## cubic yttrium sesquioxide (Ia-3, no. 206), Zr_Y center, Wyckoff 8a site, 6-fold coordinated by O, mean neighbour distance 2.28 Å
DD-RSH-CAM results
remark: less sure for a partly filled d or f shell; a lower state may be missing; the carriers may be the host's own; a charge may not be stable; the host's gap may be too wide; this method missed its lab check
acceptor level (0/1-) above Ev: 6.53 eV
acceptor level (0/1-) below Ec: 0.56 eV

## gas-phase reaction Mo(NtBu)2(NMe2)2 + HF → Mo(NtBu)2F(NMe2) + HNMe2
ωB97M(2)//PBE0-D3(BJ) results
remark: not checked against measurements; the reactants first form a complex; the barrier from the reactants' complex may be much higher
apparent enthalpy barrier of the single step at 298 K, relative to infinitely separated reactants: -27.3 kJ/mol